{"formula": "antifluorite distrontium silicide", "xc": "DFT (PBEsol)", "density [g/cm³]": 3.151, "mean distance to the nearest neighbour [Å]": 3.265, "lattice constant a [Å]": 7.539, "mean distance from the Sr site to its 4 nearest neighbours [Å]": 3.265}